First-principles data

[transition-state theory on HSE06-D3(BJ)//r2SCAN+rVV10] OH-terminated amorphous SiO2 (4.1 OH nm⁻²), reaction [C4H7O2]* + Ru(tmm)(CO)3 → [C4H7O2]Ru(tmm)(CO)2* + CO (Ru(tmm)(CO)3 = tricarbonyl(trimethylenemethane)ruthenium) at a full inhibitor layer of butanoic acid (bound by nPrCOOH + OH* → C4H7O2* + H2O; 3.4 per nm²), less one molecule per cell,, cell footprint 1.45 nm², gas pressure set to 10 Pa (remark: not checked against measurements; an unconfirmed saddle; one patch of a glass that a learned potential made; the separated products may be too high; the slab has a lower form; with estimated vibrations): common logarithm of the net per-site reaction rate in s⁻¹ at 150 °C, competition from other reactions ignored = -15.3, common logarithm of the net per-site reaction rate in s⁻¹ at 250 °C, competition from other reactions ignored = -12.7, common logarithm of the net per-site reaction rate in s⁻¹ at 350 °C, competition from other reactions ignored = -10.9
[r2SCAN on HSE06 geometries] IGZO (P2/m), zinc on the gallium site (Zn_Ga), Ga and Zn ordered in rows, charge +1, spin 1, about Cs symmetry, nucleus: Ga with 5 O at 1.85 to 2.15 Å, 1.93 Å from the atom with the most spin, mean of 2 alike (remark: a mean over unlike nuclei or directions; the sign means little, as η is near 1): ⁶⁹Ga nuclear quadrupole coupling eQV_zz/h = 11.2 MHz